First-principles data

clean Ta(110), adsorbed product of the step BCl3 → BCl2* + Cl*, coverage 0.81 per nm²; r2SCAN on r2SCAN+rVV10 geometries (remark: the product may have lower forms); Φ_(surface+adsorbate): 4.75 eV
bare NiSi(010), in the setting Pnma, whose b is the shortest axis, intact adsorbed GeCl4, coverage 0.89 per nm²; r2SCAN on r2SCAN+rVV10 geometries (remark: the thin slab distorts; the surface is metastable, as it has a lower form; partly dissociated, with a bond stretched by over 18%; at best metastable, as a reacted form is lower); Φ_(surface+adsorbate): 5.26 eV
clean TiN(100), adsorbed product of the step N2H4 → NHNH2* + H* (N2H4 dissociates at a bond to H), coverage 0.86 per nm²; r2SCAN on r2SCAN+rVV10 geometries (remark: the program warned about the relaxation's electronic state; the product may have lower forms); Φ_(surface+adsorbate): 2.98 eV
clean Co(0001), intact adsorbed H2S, coverage 1.19 per nm²; r2SCAN on r2SCAN+rVV10 geometries (remark: at best metastable, as a reacted form is lower); Φ_(surface+adsorbate): 3.93 eV
clean Al(111), adsorbed product of the step WF5* → WF4* + F* (earlier: WF6 dissociates at its bond to F), coverage 0.91 per nm²; r2SCAN on r2SCAN+rVV10 geometries (remark: not fully relaxed in its magnetic state; may be in another magnetic state; the product may have lower forms); Φ_(surface+adsorbate): 4.39 eV
clean Cu(100), intact adsorbed aniline, coverage 0.99 per nm²; r2SCAN on r2SCAN+rVV10 geometries; Φ_(surface+adsorbate): 3.21 eV
clean Mo(110), intact adsorbed COS, coverage 0.89 per nm²; r2SCAN on r2SCAN+rVV10 geometries (remark: partly dissociated, with a bond stretched by over 18%; at best metastable, as a reacted form is lower); Φ_(surface+adsorbate): 4.77 eV
clean Ir(111), adsorbed product of the step CCTBA → CO* + C11H10Co2O5* (CCTBA dissociates at its Co-C bond), coverage 0.98 per nm²; r2SCAN on r2SCAN+rVV10 geometries (remark: the product may have lower forms); Φ_(surface+adsorbate): 5.17 eV
bare Pt(111), adsorbed product of the step SiH2Cl* → SiH2* + Cl* (earlier: SiH2Cl2 dissociates at its bond to Cl), coverage 0.94 per nm²; r2SCAN on r2SCAN+rVV10 geometries (remark: the program warned about the relaxation's electronic state; the product may have lower forms); Φ_(surface+adsorbate): 5.36 eV
Ru(0001) slab with H adatoms in threefold fcc sites at full monolayer coverage, intact adsorbed PhSH, coverage 0.99 per nm²; r2SCAN on r2SCAN+rVV10 geometries; Φ_(surface+adsorbate): 4.66 eV
bare, distorted (100) surface of cubic TaN, intact adsorbed B2H6, coverage 0.65 per nm²; r2SCAN on r2SCAN+rVV10 geometries (remark: the thin slab distorts; the surface is metastable, as it has a lower form; at best metastable, as a reacted form is lower); Φ_(surface+adsorbate): 3.17 eV